{"formula": "In-Ga-Zn oxide (amorphous, 5:1:3 metal atomic ratio)", "case": "Zn atom (with a share of the trapped electrons; neighbours O at 2.00, 2.02 and 2.03 Å; nearest metal Ga at 2.46 Å; 1.57 Å from the defect) at an O vacancy (charge 0; the missing O was bonded to 1 In, 1 Ga and 1 Zn; nearest metals Ga at 1.4 Å, Zn at 1.6 Å, In at 2.1 Å, Zn at 3.3 Å and Zn at 3.4 Å)", "xc": "r²SCAN", "remark": "a learned potential made the glass", "n_s(defect) − n_s(no defect) within the same atom's sphere": 0.06}
{"formula": "In-Ga-Zn oxide (amorphous, 2:3:1 metal atomic ratio)", "case": "Ga atom (with a share of the trapped electrons; neighbours O at 1.84, 1.90 and 1.91 Å; nearest metal Ga at 2.43 Å; 4.59 Å from the defect) at an O vacancy holding one H (charge -1; as H on metal; the missing O was bonded to 2 In and 1 Ga; nearest metals In at 1.6 Å, Ga at 2.4 Å, In at 2.4 Å, Ga at 2.8 Å and Zn at 3.1 Å)", "xc": "r²SCAN", "remark": "a learned potential made the glass; metals trap two of the electrons, and in HSE06 such forms are almost never as stable as charge +1", "n_s(defect) − n_s(no defect) within the same atom's sphere": 0.12}
{"formula": "amorphous In-Ga-O with In:Ga = 1:2", "case": "In atom (with a share of the trapped electrons; neighbours O at 2.18, 2.21, 2.25 and 2.56 Å; nearest metal In at 3.06 Å; 3.71 Å from the defect) at interstitial H (charge -1; as a hydroxyl; nearest metals Ga at 2.4 Å, In at 2.8 Å, Ga at 2.9 Å, Ga at 3.1 Å and Ga at 3.4 Å)", "xc": "r²SCAN", "remark": "a learned potential made the glass; metals trap two of the electrons, and in HSE06 such forms are almost never as stable as charge +1", "n_s(defect) − n_s(no defect) within the same atom's sphere": 0.21}
{"formula": "In-Ga-Zn oxide (amorphous, 1:2:1 metal atomic ratio)", "case": "Zn atom (with a share of the trapped electrons; neighbours O at 1.94, 2.01 and 2.02 Å; nearest metal Ga at 2.44 Å; 1.58 Å from the defect) at an O vacancy holding one H (charge -1; as H on metal; the missing O was bonded to 2 In and 1 Ga; nearest metals Zn at 1.6 Å, Ga at 1.7 Å, In at 2.3 Å, In at 2.5 Å and In at 3.7 Å)", "xc": "r²SCAN", "remark": "a learned potential made the glass; metals trap two of the electrons, and in HSE06 such forms are almost never as stable as charge +1", "n_s(defect) − n_s(no defect) within the same atom's sphere": 0.07}
{"formula": "amorphous InGaZnO4 (cooled at 3 K/ps)", "case": "In atom (with a share of the trapped electrons; neighbours O at 2.26, 2.32, 2.33 and 2.51 Å; nearest metal Zn at 2.93 Å; 1.63 Å from the defect) at an O vacancy (charge 0; the missing O was bonded to 1 In, 1 Ga and 1 Zn; nearest metals Zn at 1.5 Å, In at 1.6 Å, Ga at 2.6 Å, Ga at 3.3 Å and In at 3.7 Å)", "xc": "r²SCAN", "remark": "a learned potential made the glass", "n_s(defect) − n_s(no defect) within the same atom's sphere": 0.18}